compound  system  functional  remark  result
Si dangling bond (backed by three O) with added H near the interface of SiO2 on Si(110)  d_int = 4.3 Å (in a-SiO2, from interface #2)  r2SCAN meta-GGA  one site in one model; a lower structure may be missing; the same calculation in HSE06 missed its lab check  Eb(H) at constant q = 0 (vs. free H atom, Eb > 0 means bound) 4.25 eV; binding energy relative to an isolated H atom with the Fermi level at the Si valence band maximum (positive = bound) 3.71 eV; energy required to remove H as a free atom with EF at the center of the Si bandgap 4.09 eV; hydrogen binding energy referenced to the free atom for a Fermi level at the silicon conduction band edge (positive when bound) 4.25 eV
Sn in place of Ga with additional H near the interface of amorphous SiO2 atop amorphous InGaZnO4 in model 2  d_int = 3.9 Å (in a-InGaZnO4, from interface #1)  r2SCAN meta-GGA  one site in one model; not checked against measurements  energy released on binding a free H atom, with the Fermi level at the valence-band maximum of amorphous InGaZnO4 4.40 eV; hydrogen binding energy (positive when bound, relative to the free atom) for a midgap Fermi level in amorphous InGaZnO4 3.65 eV; detachment energy of hydrogen as a free atom when the Fermi level lies at the conduction band edge of amorphous InGaZnO4 2.89 eV
an O vacancy with added H near the interface of amorphous Al2O3 on amorphous InGaZnO4  0.7 Å into the amorphous InGaZnO4 from interface 2  HISS  one site in one model; not checked against measurements  Eb(H) at constant q = +1 (vs. free H atom, Eb > 0 means bound) 4.31 eV
substitutional iron on the indium site with additional hydrogen in the vicinity of the amorphous Al2O3/bixbyite In2O3(001) interface  at a depth of 3.7 Å from interface 1 in bixbyite In2O3  HISS  one site in one model; not checked against measurements  Eb(H) at constant q = +1 (vs. free H atom, Eb > 0 means bound) 5.13 eV; Eb(H) at constant q = 0 (vs. free H atom, Eb > 0 means bound) 2.78 eV; E_bind referenced to a free H atom (Fermi energy at the VBM of bixbyite-phase In2O3, positive if favorable) 5.13 eV; BE w.r.t. free H atom (positive = bound, midgap EF in bixbyite In2O3) 3.94 eV; binding energy with respect to free atomic hydrogen for a Fermi level at the conduction-band edge of bixbyite-type In2O3 (positive means favourable) 2.78 eV
oxygen vacancy with incorporated hydrogen near the interface between amorphous Al2O3 and the amorphous In3GaZn2O8 beneath it  d_int = 2.6 Å (in a-In3GaZn2O8, from interface #1)  HISS  one site in one model; the passivant doesn't stay bonded at the defect; not checked against measurements  Eb(H) at constant q = +1 (vs. free H atom, Eb > 0 means bound) 3.22 eV; detachment energy of hydrogen as a free atom when the Fermi level lies at the conduction band edge of amorphous In3GaZn2O8 2.65 eV